With GFN1-xTB (tight binding), we obtain for ordered Zr0.25Ti0.75O2 (P-4m2, No. 115) a calculated bandgap energy of 1.60 eV.

Calculations on Pt2NiCu9 (P4/mmm, No. 123) (+2.4% [001]/[100] shear strain) with PBE yield a calculated bandgap energy of 0.00 eV.

With PBE+D3(BJ), we obtain for NbPtSe4 (P2/m, No. 10) (pressurized to 4 GPa) a calculated bandgap energy of 0.00 eV.

Calculations on TaVMoO8 (Cm, No. 8) (ε_biax = -3% in the (100) plane) with WC yield a calculated bandgap energy of 0.93 eV.

As measured, Cu2MnSnSe4 (kesterite, I-4) has a band gap of 0.88 eV (direct). Calculations on Cu2MnSnSe4 (Pmm2, No. 25) with PBE yield a calculated bandgap energy of 0.00 eV.

Calculations on SnCSi2O8 (P3) with HSE06@PBE yield a calculated bandgap energy of 4.46 eV.

With PBE, we obtain for HfZrGe2O8 (I-4) (-0.75% biaxial strain in the (001) plane) a calculated bandgap energy of 4.18 eV.

With r²SCAN, we obtain for KBi4O6I (P6/mmm) a calculated bandgap energy of 2.49 eV.